{"compound": "B3PAsSb", "space_group": "P3m1, #156", "system": "-1.5% equibiaxial strain in (0001)", "method": "MS-B86bl", "strain energy [meV/atom]": 7.208, "average in-plane stress (tensile positive) [GPa]": -5.331}
{"compound": "MgSe", "space_group": "P4_2/mnm, #136", "system": "strained +1.12% in shear between [001] and [110]", "method": "DFT (PBEsol)", "strain energy [meV/atom]": 0.133, "shear stress [GPa]": 0.139}
{"compound": "NiTiSi4", "space_group": "P4/mmm, #123", "system": "-1.6% equibiaxial strain in (100)", "method": "SevenNet-0 (machine-learned potential)", "strain energy [meV/atom]": 3.932, "average in-plane stress (tensile positive) [GPa]": -2.676}
{"compound": "Ag2CdGeSe3Te", "space_group": "Cm", "system": "+1.6% biaxial strain in the (010) plane", "method": "r2SCAN meta-GGA", "strain energy [meV/atom]": 3.281, "average in-plane stress (tensile positive) [GPa]": 1.185}
{"compound": "wurtzite ZnO", "space_group": "P6_3mc, #186", "system": "strained +1.5% in shear between [0001] and [11-20]", "method": "Tersoff (force field)", "strain energy [meV/atom]": 0.359, "shear stress [GPa]": 0.630}
{"compound": "CdS", "space_group": "P4_2/mnm, #136", "system": "-3.6% uniaxial strain parallel to [110]", "method": "PET-MAD-S 1.6 (machine-learned potential)", "strain energy [meV/atom]": 3.962, "uniaxial stress (tension positive) [GPa]": -1.327}
{"compound": "ZrHfS4", "space_group": "C2/m, #12", "system": "uniaxially strained by -4.5% along [010], zero transverse strain", "method": "rev-vdW-DF2", "strain energy [meV/atom]": 21.70, "uniaxial stress (tension positive) [GPa]": -6.958}
{"compound": "Hf2CN4", "space_group": "P-3m1, #164", "system": "-1% uniaxial strain parallel to [0001]", "method": "DFT (PBEsol)", "strain energy [meV/atom]": 1.099, "uniaxial stress (tension positive) [GPa]": -2.724}
{"compound": "AgBi3S6", "space_group": "P-1", "system": "-1.6% uniaxial strain along [010]", "method": "DFT (PBEsol)", "strain energy [meV/atom]": 1.233, "uniaxial stress (tension positive) [GPa]": -1.054}
{"compound": "Ca5Se4Te", "space_group": "I4/m, #87", "system": "-3% equibiaxial strain in (001)", "method": "r2SCAN+D3(BJ)-ATM", "strain energy [meV/atom]": 21.96, "average in-plane stress (tensile positive) [GPa]": -4.705}
{"compound": "cubic TiS2", "space_group": "Fd-3m", "system": "+2.25% shear strain between [110] and [001]", "method": "r2SCAN meta-GGA", "strain energy [meV/atom]": 1.254, "shear stress [GPa]": 0.941}
{"compound": "HfSe3", "space_group": "P2_1/m, #11", "system": "strained +2.25% in shear between [100] and [010]", "method": "r2SCAN+D3(BJ)", "strain energy [meV/atom]": 1.146, "shear stress [GPa]": 0.695}